Simulation summary

amorphous HfO2 with 6.7 OH per nm², band of the antisymmetric Hf-O stretch of O bonded to two Hf (one mode per cell) at the reacting site after the step O-HfCl3* + H2O → O-HfCl2(OH)* + HCl (earlier: HfCl4 binds at O-H and loses Cl as HCl), 1.2 nm² cell / GGA-PBEsol (remark: one small patch, and a learned potential made the glass; the product may have lower forms) / mean bond distance of the stretching bonds: 1.907 Å
amorphous In-Ga-Zn-O (In:Ga:Zn = 3:1:1), In atom (bonded to 6 O; 3.65 Å from the defect) at an O vacancy holding two H (charge 0; as two H on metals; the missing O was bonded to 2 In and 1 Ga; nearest metals In at 1.8 Å, Ga at 2.0 Å, In at 2.9 Å, Zn at 3.1 Å and In at 3.3 Å) / HSE06 on r2SCAN geometries (remark: such values missed their lab check, which had only other elements; a learned potential made the glass; includes a lasting rearrangement of the glass) / ¹¹⁵In quadrupolar coupling constant C_Q: 155 MHz
reaction H$_{2}$* → 2 H* on Si-terminated tetragonal WSi$_{2}$(112) precovered with 9.6 N per nm², 1.24 nm² cell / rev-vdW-DF2 (remark: this method missed its lab check on clean surfaces' barriers; the surface itself rearranges; the layer has a lower arrangement that the search missed; counts from the reactant's rearranged layer; the top may be too high, as its layer is in a higher form than the reactant's; may include a further rebuilding of the surface) / reverse activation barrier from the separately adsorbed products: 3.94 eV
ZrBr$_{4}$ at Al-terminated ZrAl$_{3}$(110) (D0₂₃ phase) / optB88-vdW//rev-vdW-DF2 (remark: the same calculation in rev-vdW-DF2 missed its lab check) / surface binding energy of the adsorbate, E$_{b}$ (negative if bound): -2.50 eV / reaction energy of formation from solid zirconium, gaseous HBr and gaseous H$_{2}$: -8.33 eV
clean titanium (0001) surface, reaction SiH4 → SiH3* + H* (dissociative adsorption), 1.19 nm² cell / r2SCAN+rVV10 (remark: not checked against measurements; other bonds change too; r2SCAN+rVV10's magnetism here may be an artefact) / reaction energy relative to the separated reactants: -4.57 eV
bare Cu2O(111), reacted Si2H6 (split into SiH3 (on Cu and O) and SiH3 (on Cu)), coverage 0.81 per nm² / r2SCAN on r2SCAN+rVV10 geometries (remark: another termination may be more stable; the surface is metastable, as it has a lower form; includes a rearrangement of the slab; other products may be lower) / vacuum level with the adsorbate relative to that of the adsorbate-free surface: -0.48 eV
Ni$_{3}$Si (Pm$\bar{3}$m, no. 221), vacancy-mediated migration of cadmium, on Ni's site, paired with a vacancy of Ni / r²SCAN / Bader charge on Cd at the saddle point: 0.18 e / magnetic moment of Cd at the transition state: 0 μB / saddle-point relaxation volume: 8.1 Å³ / closest Cd-Ni contact in the saddle-point configuration: 2.48 Å / closest Cd-Si contact in the saddle-point configuration: 2.65 Å
InAs (F-43m) with Y on 3.12% of the In sites (5.6×10²⁰ cm⁻³), periodic array of neutral dopants, at the undoped r2SCAN+rVV10 lattice, no spin-orbit coupling / r²SCAN (remark: not checked against measurements) / shift of the valence band maximum on doping, referenced to the host atomic cores: -0.065 eV / spectral weight P$_{Km}$(k) of the valence band edge state: 97 % / VBM weight on Y: 2.4 % / change in CBM energy due to doping, with the host atom cores as reference: 0.088 eV / Bloch spectral weight of the CB edge: 93 % / proportion of the CBM wavefunction residing on Y: 0.5 %
dried a-SiO$_{2}$ slab with a free OH coverage of 1.4 nm⁻² and strained Si exposed at the surface, C atom (bonded to H and 2 C; C-C 1.36 to 1.44 Å; one of 2 alike) of intact adsorbed MgCp2, coverage 0.69 per nm² / PBEsol ΔSCF on r2SCAN+rVV10 geometries (remark: not checked against measurements; one small patch, and a learned potential made the glass; the surface is metastable, as it has a lower form; partly dissociated, with a bond stretched by over 18%; at best metastable, as a reacted form is lower) / ΔE$_{B}$(C 1s) relative to C bound to H, 2 C and Mg in the free Mg(C5H5)2 molecule: 0.67 eV
amorphous ternary oxide containing indium and zinc in a mole ratio of 5 to 1, In atom (bonded to 6 O; 3.46 Å from the defect) at interstitial H (charge -1; as H on metal; nearest metals In at 1.7 Å, In at 2.5 Å, In at 3.1 Å, In at 3.3 Å and In at 3.4 Å) / HSE06 on r2SCAN geometries (remark: such values missed their lab check, which had only other elements; a learned potential made the glass; usually not the lowest form at this charge; includes a lasting rearrangement of the glass) / ¹¹⁵In quadrupolar coupling constant C_Q: 267 MHz
α-GaN, N$_\text{i}$-Fe$_\text{Ga}$, in its lowest form at each charge / HSE (remark: not checked against measurements) / algebraically smallest eigenvalue of P$_{ij}$, the elastic dipole tensor, in the +1 charge state with E$_{F}$ at the valence-band edge (positive if the crystal expands): 9.8 eV / middle principal elastic dipole moment at charge +1, Fermi level at VBM (sign convention: positive expands the crystal): 13.4 eV / elastic dipole tensor, max. principal value (q = +1, E$_{F}$ at VBM, > 0 for expansion): 22.0 eV
alpha-Al$_{2}$O$_{3}$, Cu$_\text{i}$-Ga$_\text{Al}$, charge +2, spin 1/2, about C1 symmetry, nucleus: Cu with 6 O at 1.90 to 2.04 Å and 2 Al at 2.24 to 2.25 Å, part of the defect and with the most spin / DD-PBE0 on HSE06 geometries (remark: not checked against measurements) / ⁶³Cu quadrupole coupling constant C$_{Q}$: -128 MHz
amorphous ternary oxide containing indium and gallium in a mole ratio of 3 to 1, O atom (bonded to 2 In and 1 Ga; 2.95 Å from the defect) at an O vacancy (charge 0; the missing O was bonded to 3 In; nearest metals In at 1.6 Å, In at 1.8 Å, In at 2.3 Å, Ga at 3.6 Å and In at 3.8 Å) / LAK on r2SCAN geometries (remark: such values missed their lab check; a learned potential made the glass) / nuclear quadrupole coupling constant C_Q of ¹⁷O: 5.84 MHz
the reaction MoF6* → MoF5* + F* on Mo(321) precovered with 7.2 CO per nm², 1.11 nm² cell / r2SCAN+rVV10//rev-vdW-DF2 (remark: the same calculation in rev-vdW-DF2 missed its lab check on clean surfaces' barriers; the layer rearranges into a higher form than its reference, and a lower one may exist) / transition-state energy relative to the gas-phase reactant: -2.15 eV
Si(110), with one H on each top Si atom, etch step (*Si)(*SiH)Si(OH)2 + H2O2(g) → (*Si)Si(OH)3 + *SiH(OH) (H2O2 breaking the Si-Si chain bond; once the site has reacted with 1 H2O), 1.25 nm² cell / rev-vdW-DF2//r2SCAN+rVV10 (remark: not checked against measurements) / reaction energy from separated reactants to product: -4.29 eV / reaction energy E$_{rxn}$ of product formation at the best site located, referenced to infinitely separated reactants: -4.48 eV
a Ga vacancy with added H near the interface of Al2SiO5 on GaN(0001), 3.5 Å into the GaN from interface 1, the Ga face, (0001), of GaN against Al2SiO5 / r²SCAN (remark: one site in one model; the defect moves or rebonds away from this site; includes a wider rearrangement of the stack; not checked against measurements) / energy change upon passivation, with atoms supplied by or released as H$_{2}$ molecules and the Fermi energy at the center of the GaN bandgap (negative when exothermic): -2.13 eV
SiHCl$_{3}$(ads) → SiCl$_{3}$(ads) + H(ads) on MoSi$_{2}$(112) (tetragonal, Si termination, F precoverage 16.9 nm⁻²), 1.24 nm² cell / harmonic transition-state theory on rev-vdW-DF2 (remark: this method missed its lab check on clean surfaces' barriers; the surface itself rearranges; the layer has a lower arrangement that the search missed; the layer rearranges into a higher form than its reference, and a lower one may exist; may include a further rebuilding of the surface; further bonds break past the saddle) / log10 of the rate constant of the forward reaction in s⁻¹ at 200 °C: -23.9 / log10 of the rate constant of the forward reaction in s⁻¹ at 300 °C: -17.6 / log10 of the rate constant of the forward reaction in s⁻¹ at 400 °C: -13.2
baddeleyite (ZrO$_{2}$), F$_\text{i}$-F$_\text{O}$, charge -1, spin 1/2, on the O site with 3 Zr at a mean 2.09 Å, about C1 symmetry, nucleus: F with 3 Zr at 2.24 to 2.52 Å, 1 F at 2.27 Å and 4 O at 2.36 to 2.54 Å, part of the defect, 2.52 Å from the atom with the most spin / HSE (remark: in a test radical the isotropic part was over 25% off the all-electron value) / smallest-magnitude ¹⁹F HFC tensor principal component: 41.3 MHz / principal fluorine-19 hyperfine coupling of intermediate magnitude: 42.4 MHz / principal value of A(¹⁹F) with the largest magnitude: 65.0 MHz / core-electron contribution A$_{1c}$ to the ¹⁹F Fermi contact term: -2.11 MHz
supported Re_6 cluster on bare MgO(100), lowest flat-lying form / r2SCAN+rVV10 / shortest Re-Re internuclear distance in the cluster: 2.31 Å / shortest distance to a surface O atom: 2.05 Å / cluster net charge from Bader analysis: -0.75 e / sum of the Hirshfeld spin moments of the cluster atoms: 0.1 μB / E$_{adh}$ (vs. isolated cluster at its as-adsorbed geometry, positive if bound): 6.65 eV
amorphous In-Ga oxide (In:Ga = 2:1), In atom (bonded to 4 O; to 5 O without the defect; 2.52 Å from the defect) at an O vacancy (charge +2; the missing O was bonded to 3 In and 1 Ga; nearest metals In at 2.3 Å, Ga at 2.4 Å, In at 2.5 Å, In at 3.2 Å and Ga at 3.5 Å) / HSE06 on r2SCAN geometries (remark: such values missed their lab check, which had only other elements; a learned potential made the glass) / ¹¹⁵In quadrupolar coupling constant C_Q: -197 MHz
PbTiO$_{3}$ perovskite, (110) film at 0% biaxial strain, space group P1, pseudocubic axes a ≤ b, single domain at 0 K and fixed strain / GGA-PBEsol (remark: the same calculation in r2SCAN+rVV10 missed its lab check; the cell is polar, so this may be a frozen ferroelectric's response) / smallest eigenvalue of the static dielectric tensor: 27.9 / middle eigenvalue of ε$_{static}$: 123 / largest eigenvalue of the static dielectric tensor: 271
HfZrO4 (Pc), La on Hf's site next to Ta on Hf's site, polar orthorhombic phase, Hf and Zr in alternate (001) planes, charge +1, spin 1/2, about C1 symmetry, nucleus: O with 1 O at 2.08 Å, 2 Hf at 2.21 to 2.25 Å and 2 Zr at 2.22 to 2.33 Å, 2.08 Å from the atom with the most spin / HSE (remark: a lower, rearranged state exists) / ¹⁷O principal hyperfine coupling constant (smallest in magnitude): -4.12 MHz / ¹⁷O HFC principal value A$_{ii}$ (second largest in magnitude): -4.56 MHz / ¹⁷O principal hyperfine coupling constant (largest in magnitude): -203 MHz / core-polarisation term of the isotropic ¹⁷O HFCC: 56.7 MHz
the gas-phase ion-pair formation e⁻ + TeCl(OSiMe3) → TeCl⁻ + OSiMe3⁺ (rearranged) + e⁻ / ωB97M-V//ωB97X-D3(BJ) (remark: not checked against measurements) / 0 K thermochemical threshold energy: 6.44 eV
amorphous ternary oxide containing gallium and zinc in a mole ratio of 5 to 1, O atom (neighbours Ga at 1.82 Å (which has 4 O), Ga at 1.96 Å (4 O), Zn at 2.07 Å (6 O)), defect-free, quenched sample 6, 1 eV broadening, energy scale calibrated to ZnO's measured peak / LAK with a full core hole on r2SCAN geometries (remark: such values missed their lab check; a learned potential made the glass) / E$_{onset}$ (O K-edge, σ = 0.25 Mb): 531.75 eV / E$_{centroid}$ (O K-edge XAS, 528–548 eV): 538.56 eV / O K-edge XAS peak position (1st of 2 peaks): 533.3 eV / hν at the 2nd of 2 O K-edge absorption maxima: 541.3 eV
gaseous Mo(CO)5(PMe3)⁻, doublet, in loosely held pieces, anion of: pentacarbonyl(trimethylphosphine)molybdenum / ωB97X-D3(BJ) / Mo partial atomic charge (Hirshfeld): 0.14 e / Mo Hirshfeld spin population: 0.28
amorphous In-Ga-Zn-O (In:Ga:Zn = 3:1:2), O atom (bonded to 2 In, 1 Ga and 1 Zn; 3.22 Å from the defect) at an O vacancy (charge 0; the missing O was bonded to 3 In; nearest metals In at 1.9 Å, In at 1.9 Å, In at 2.3 Å, Zn at 3.5 Å and Zn at 3.5 Å) / r²SCAN (remark: not checked against measurements; a learned potential made the glass; with the core hole its sign may differ) / O 1s binding energy shift without final-state effects, relative to the O average in the defect-free film: -0.17 eV / initial-state contribution to the O 1s binding energy shift, referenced to the same atom with no defect present: 0.01 eV
c-BN, Si$_\text{B}$-O$_\text{N}$, charge +1, spin 1/2, about Cs symmetry, nucleus: B with 3 N at 1.51 to 1.56 Å, with the most spin / PBEsol on HSE06 geometries (remark: this charge is never the stable one) / isotropic component of the boron-11 hyperfine interaction: 66.3 MHz / dipolar hyperfine coupling T of ¹¹B (A∥ = a$_{iso}$ + 2T): 24.6 MHz / C$_{Q}$(¹¹B): 1.39 MHz / integrated spin magnetization in the atom's Voronoi volume: 0.313 electrons
amorphous In-Ga-Zn oxide (In:Ga:Zn = 5:1:3), Ga atom (bonded to 4 O; 2.30 Å from the defect) at interstitial H (charge +1; as a hydroxyl; nearest metals Ga at 2.3 Å, In at 2.5 Å, Ga at 2.8 Å, In at 2.9 Å and Zn at 3.0 Å) / LAK on r2SCAN geometries (remark: such values missed their lab check; a learned potential made the glass; includes a lasting rearrangement of the glass) / ⁷¹Ga QCC (C_Q): 22.4 MHz
TiSi2 (Cmcm), Co on Ti's site, rich limits set by the pure elements or spontaneous vacancies, ignoring other compounds / r²SCAN (remark: not checked against measurements) / Co impurity formation energy in the Ti-rich limit, referenced to bulk Co: 2.47 eV / Co impurity formation energy in the Si-rich limit, referenced to bulk Co: 1.06 eV
BAs (F$\bar{4}$3m, no. 216), under a constant hydrostatic pressure of 8 GPa, in tension along [100], other stresses relaxed, stress and strain counted from the hydrostatic state / GGA-PBEsol / tensile Cauchy stress σ at a strain of 30%: 59.7 GPa / tensile Cauchy stress σ at a strain of 32.5%: 59.1 GPa / tensile Cauchy stress σ at a strain of 35%: 57.3 GPa
the reaction Cu(hfac)(cod)* → Cu(cyclo[CCH2CH2CHCHCH2CH2CH])(hfac)* + H* on Al-terminated θ-CuAl2(001) precovered with 15.9 Al per nm², 1.83 nm² cell, cod: 1,5-cyclooctadiene, hfac: hexafluoroacetylacetonate / rev-vdW-DF2 (remark: this method missed its lab check on clean surfaces' barriers; the surface itself rearranges; the clean surface was searched harder than the layer; it binds differently on the clean surface) / E$_{TS}$(covered) − E$_{TS}$(clean), both relative to the gas phase: 0.34 eV
cubic Y2O3 (Ia-3), F on O's site next to N on O's site, charge -1, spin 1/2, about C1 symmetry, nucleus: O with 4 Y at 2.21 to 2.29 Å, 2.25 Å from the atom with the most spin / HSE (remark: this charge is never the stable one; the sign means little, as η is near 1) / quadrupolar coupling constant χ of oxygen-17: 0.85 MHz / asymmetry parameter of the electric-field-gradient (EFG) tensor: 0.94